DFT results

the reaction MoO2I2* → MoO2I* + I* on Mo(321) precovered with 5.4 Si per nm², 1.11 nm² cell by harmonic transition-state theory on r2SCAN+rVV10//rev-vdW-DF2 (remark: the same calculation in rev-vdW-DF2 missed its lab check on clean surfaces' barriers; it may split as it lands; may be too fast, as any rise to the separated fragments isn't counted) → log10 of the forward rate constant in s⁻¹ (200 °C) 9.1, log10 of the forward rate constant in s⁻¹ (300 °C) 9.7, log10 of the forward rate constant in s⁻¹ (400 °C) 10.1